Computed values

Q: What does PET-OMAD-S+D3(BJ) (machine-learned potential) give for GeSiC2 (space group R3m)?
A: The lattice thermal conductivity (κ$_{xx}$ + κ$_{yy}$ + κ$_{zz}$)/3 at 300 K is 192.9 W m⁻¹ K⁻¹, the κ$_{ph}$(300 K) perpendicular to the c axis is 223.5 W m⁻¹ K⁻¹, the κ$_L$,c(300 K) is 131.9 W m⁻¹ K⁻¹ and the directionally averaged lattice thermal conductivity at 300 K without isotope scattering is 261.9 W m⁻¹ K⁻¹.